First-principles data

PBE gives TiRuV<sub>2</sub>O<sub>6</sub> (space group R3) (remark: doubtful: the cell and its end members may not have kept one structure) an energy relative to the composition-weighted average of TiVO<sub>3</sub> and RuVO<sub>3</sub> in their R3c forms of -0.269 meV atom⁻¹.